Calculated properties

PBEsol + defect scattering theory gives off-center Si on La's site in LaSi2 (lanthanum disilicide) (space group I41/amd, no. 141) (remark: not checked against measurements) a residual resistivity in the dilute limit (averaged over directions) of 13.5 μΩ cm per at.%.